Computed values

Crystal & Symmetry & System & Method & Calculated smallest direct gap [eV] \\
\hline
ordered WS$_{1.5}$Se$_{0.5}$ & - & 2D slab & DFT (LDA) & 1.869 \\
tetragonal O6 Sn1 Sr1 Ti2 & P4mm & - & HSE03 & 3.127 \\